Simulation summary

## bcc Mo Σ13(431)[-111] symmetric tilt GB with Ru solute, substitutional at Mo site, 3.95 solute atoms/nm²
PBEsol + Landauer transport results
remark: the same calculation in r2SCAN missed its lab check on pure metals' clean boundaries; may not be converged
solute-induced increase in specific grain boundary resistance: 0.036 fΩ m²
specific resistance: 0.807 fΩ m²
mean probability of electron backscattering at the interface: 49.7 %
areal Landauer conductance: 0.6159 ×10¹⁵ S/m²